DFT results

formula & case & functional & remark & result \\
\hline
Si–Si bond cleavage in the SiGe cluster model SiH(GeH3)(SiH3)-SiH3 by HF2⁻ in aqueous solution & extra explicit waters: 3, etchant: 1 M, mechanism: direct (no adduct), path: alternative to the lowest found & LC-ωPBE-D3(BJ)/SMD//B3LYP-D4 & this method missed its lab check & activation free energy at 25 °C (largest rise from the reactants or any earlier minimum) 147.6 kJ/mol \\
cleavage of the Ga–N bond by aqueous F⁻ in the Ga(OH)2(H2O)-NHGa(OH)2(H2O) cluster model of GaN & microsolvated by 3 extra waters, 1 mol/L etchant, metal binds the entering ligand first & ωB97M-V/C-PCM//B3LYP-D4 & this method missed its lab check; the metal has fewer neighbors than in many solids, so may react far more easily than its film; the metal may hold too few waters; ωB97M-V's barriers on metals are below measured ones; forms with a further bridge, which can be much lower, were left out & activation free energy at 25 °C (largest rise from the reactants or any earlier minimum) 41.5 kJ/mol; log10 of the per-bond transition state theory rate in s⁻¹ at 25 °C in 1 M etchant 5.5 \\